First-principles data

r2SCAN+rVV10 run on bare ruthenium(0001), tetrakis(ethylmethylamido)hafnium adsorbed on a full inhibitor layer of butylphosphonic acid (bound by BuPO3H2 → PC4H10O3* + ½ H2; 5.7 per nm²), in-plane cell area 1.57 nm² (remark: the reference layer relaxed to a lower form) finished: closest-contact distance r_min from adsorbate H to inhibitor H = 2.18 Å, z-position of the precursor Hf relative to the top heavy atom of the undisturbed layer = 3.1 Å, net Bader charge of the adsorbed molecule = 0.01 e
rev-vdW-DF2 run on cleavage of nitrogen from surface-bound CH2N, with CH2 and N both staying adsorbed, on tetragonal WSi2(112) terminated by silicon (remark: the surface itself rearranges) finished: transition-state C–N bond length for the bond being broken = 1.79 Å, magnitude of the TS imaginary frequency with the slab atoms held fixed = 580 cm-1, q_Bader(ads) at the TS = -2.07 e, E_ZPE(TS) − E_ZPE(IS) = -0.07 eV